First-principles data

LaMn2Rh3 (P6/mmm), V_{Mn}^{0}, cell size N_atoms = 36
functional: DFT (r2SCAN)
mean outward displacement of first-shell atoms from the defect site: -0.055 Å
greatest distance moved by any host atom: 0.191 Å

TaPd (P4/mmm), (110) face, film thickness 7.9 Å
functional: DFT (PBEsol)
DOS near EF (about ±0.2 eV): 1.181 states/eV per atom

FePt5 (P-62m)
functional: DFT (LDA)
magnetic moment: 0.80 Bohr magnetons per atom

Cu4In3AlO8 (C2/m), neutral O interstitial, 32-atom cell
functional: DFT (r2SCAN)
greatest distance moved by any host atom: 0.343 Å

Ti3Se (Cmcm), (010) face, film thickness 9.4 Å
functional: hybrid DFT (HSE06)
DOS near EF (about ±0.2 eV): 0.692 states/eV per atom

TiW2Mn (P4/nmm), (100) face, film thickness 6.5 Å
functional: DFT (r2SCAN)
remark: doubtful: a missing or small moment may come from starting with too little spin, or none
vacuum work function: 4.72 eV

Pt7Cu (Fm-3m), Bi_{Cu}, site fraction 1/4
functional: DFT (r2SCAN)
remark: doubtful
ΔE_sub: 0.50 eV

RaHfS3 (Amm2)
functional: DSH
calculated widest band gap in the vicinity of the Fermi level: 1.636 eV
calculated E_LUMO − E_HOMO: 1.636 eV